Computed values

We ran r2SCAN on Ru on the Nb site in Nb₃S₄ [P6₃/m] (1 in 12) and found that its ΔE_sub is 2.19 eV.
When the (001) surface of USb [Fm-3m] (18.3 Å film) is calculated with PBEsol+SOC, the surface energy γ is 0.84 J/m2.
When a neutral Ga-on-P antisite (site 3 of 6) in In2Ga2P3As [Pm] (32-atom cell) is calculated with vdW-DF-C09 (remark: doubtful), the total spin magnetic moment of the cell is 0.010 Bohr magnetons.
When AgCoRu [P2/m] is calculated with r2SCAN, the lattice parameter a is 4.882 Å, the unit-cell parameter b is 2.674 Å, the cell length c is 6.546 Å, the D_calc is 10.42 g/cm^3, the average nearest-neighbor distance ⟨d_NN⟩ is 2.601 Å and the average bond length from Ru to its 11 closest atoms is 2.723 Å.
We ran r2SCAN on a neutral Te vacancy in a sheet of Ti2SiAsTe2 (24-atom cell, from the pure elements) and found that its formation enthalpy is 2.48 eV.
We ran PET-OMAD-S (machine-learned potential) on ZrTiSi [P4/nmm] and found that its Voigt–Reuss–Hill shear modulus is 59.47 GPa, its Hill-averaged Young's modulus is 153.6 GPa, its elastic constant C11 is 160.2 GPa, its elastic constant C12 is 117.2 GPa, its elastic constant C13 is 76.41 GPa and its elastic constant C33 is 248.5 GPa.
When a neutral Ni vacancy defect in Au₄Mg₂Ni [I4/mmm] (28-atom cell, from the pure elements) is calculated with PBEsol, the formation enthalpy is 1.09 eV.
When InPt₄ [Imma] is calculated with PET-OMat-S (machine-learned potential), the lowest zone-center optical phonon frequency (negative if imaginary) is 24.79 1/cm.
When the (100) surface of Ti2Co [I4/mcm] (8.7 Å film) is calculated with r2SCAN, the electronic density of states near the Fermi level (within about 0.2 eV) is 1.043 states/eV per atom.
When AgPd₃Zn [C2/m] is calculated with HSE06 (remark: doubtful: it includes the strain energy of another functional's geometry), the heat of formation is -0.40 eV atom⁻¹.
We ran r2SCAN on AuCuMg₃Y₂ [Amm2] and found that its average bond length from Au to its 9 closest atoms is 2.898 Å.
When Ir on the Rh site in CuGeRh₂ [Fm3̄m] (1 in 16) is calculated with r2SCAN, the ΔE_sub is 0.60 eV.
When AlAs₂GaIn₄P₄ [Cm] is calculated with PBEsol, the hole effective mass (harmonic mean over directions) is 0.120 mₑ and the ΔH_mix relative to In₅GaP₄As₂ (Cm) and Al₅GaP₄As₂ (Cm) is 14.87 meV/atom.
We ran r2SCAN on the (100) face of AgAsGa₂Se₂ [I4̄m2] (4.0 Å film) and found that its calculated band-gap energy is 0.37 eV.
We ran revTPSS on H₆HfK₂ [P6̄2m] (remark: doubtful: it includes the strain energy of another functional's geometry) and found that its heat of formation is -0.40 eV atom⁻¹.
When a neutral Zn-on-Si antisite in Sc3CuZn3Si2 [P31m] (27-atom cell) is calculated with PBEsol, the electronic density of states near the Fermi level (within about 0.4 eV) is 0.371 states/eV per atom.
When Cd4Hg6Se4TeS5 [Pm] is calculated with PBEsol, the average bond length from Te to its 4 closest atoms is 2.770 Å and the average bond length from S to its 4 closest atoms is 2.562 Å.
When Au on the Pd site (site 2 of 2) in CaIn₆Pd₆ [Immm] (8.33% Au) is calculated with r²SCAN+SOC, the electronic density of states near the Fermi level (within about 0.4 eV) is 0.448 states/eV per atom.
When CuLaO₃ [R3̄c] is calculated with MS-PBEl, the electronic density of states near the Fermi level (within about 0.4 eV) is 0.239 states/eV per atom.
When the (101̄0) face of C₂Hf₂NZr [P3̄m1] (5.6 Å film) is calculated with TASK, the work function Φ is 4.08 eV.
We ran PBEsol on Ce substituting for Ba in rock-salt BaO [Fm-3m] (12.5% Ce) (remark: doubtful: the moment doesn't fit the electron count, so bands are partly filled on this k-mesh) and found that its total spin magnetic moment of the cell is 0.956 Bohr magnetons and its maximum site-projected spin moment is 0.659 Bohr magnetons.
When Ba₂MgP₂ [Cmc2₁] is calculated with PET-OMat-S (machine-learned potential) (remark: without LO-TO splitting), the highest Γ-point phonon frequency is 287 1/cm.
When the (100) face of MoNiRu₂ [Imm2] (6.8 Å film) is calculated with r2SCAN, the average nearest-neighbor distance ⟨d_NN⟩ is 2.512 Å, the distance between the top and bottom atomic planes of the slab is 5.257 Å and the minimum atomic pair distance r_min is 2.473 Å.
When Se substituting for Ge in Ge2N2O [Cm] (1 in 12) is calculated with LDA (remark: doubtful: it includes the strain energy of another functional's geometry), the ΔE_sub is 4.84 eV.